Calculated properties

Calculations on the arsenic dangling bond with two Ga and one In back-bond neighbors near the interface between Al₂O₃ and In₀.₅Ga₀.₅As(110) (0.6 Å into the In0.5Ga0.5As from interface 1, the upper (110) face of In0.5Ga0.5As against Al2O3) with r2SCAN (remark: one site in one model; one charge is only metastable; the defect moves or rebonds away from this site; a charge may be bound only by the small cell; the same calculation in HSE06 failed its lab check on Si and SiC) yield an Et − Ev (0/-1), In₀.₅Ga₀.₅As of -0.19 eV.